tetragonal strontium titanium tin oxide (Sr2TiSnO6) (space group I4/m), +2.4% (001) biaxial strain, out-of-plane dimension fixed by GGA-PBE -> mean distance to the nearest neighbour 2.145 Å, shortest distance from Sn to its first shell of neighbours 2.078 Å, longest distance from Sn to its first shell of neighbours 2.111 Å
ferroelectric NaNO2, shear strain of +3% between the [001] and [100] directions by GGA-PBEsol -> mean distance to the nearest neighbour 1.565 Å, shortest distance from O to its first shell of neighbours 1.267 Å, longest distance from O to its first shell of neighbours 1.267 Å
hexagonal lithium boride (LiB) (space group P63/mmc), shear strain of +4.5% between the [0001] and [1-100] directions by GGA-PBEsol -> mean distance to the nearest neighbour 1.934 Å, shortest distance from Li to its first shell of neighbours 2.314 Å, longest distance from Li to its first shell of neighbours 2.314 Å
cubic CsO4Cl, +2.4% (001) biaxial strain, out-of-plane dimension fixed by GGA-PBE -> mean distance to the nearest neighbour 1.791 Å, shortest distance from Cs to its first shell of neighbours 3.412 Å, longest distance from Cs to its first shell of neighbours 3.503 Å